{"formula": "α-cristobalite SiO2(101) slab bearing 4.9 single silanols (≡Si-OH) per square nanometer of surface", "case": "band of the wag of OH2 bonded to Mg (mixed with the rock of OH2 bonded to Mg; skeletal bend at Si bonded to four O; one mode per cell) at the reacting site before the step Mg-O-H* + Hf(NMe2)4 → Mg-O-Hf(NMe2)3* + HNMe2 (earlier: MgCp2 binds at O-H and loses Cp as CpH, then H2O replaces the grafted group's Cp with OH, releasing CpH), 1.6 nm² cell", "xc": "r2SCAN+rVV10", "remark": "such values missed their lab check in r2SCAN+rVV10; other bonds also changed, which the equation doesn't show", "harmonic vibrational wavenumber ν̃ [cm^-1]": 844}